We ran r²SCAN on SeTl [Fm-3m] (remark: doubtful) and found that its energy relative to the I4/mcm structure is 41.16 meV/atom. When cubic perovskite AlLaO3 is calculated with AM05, the energy relative to the I4/mcm structure is 3.44 meV/atom.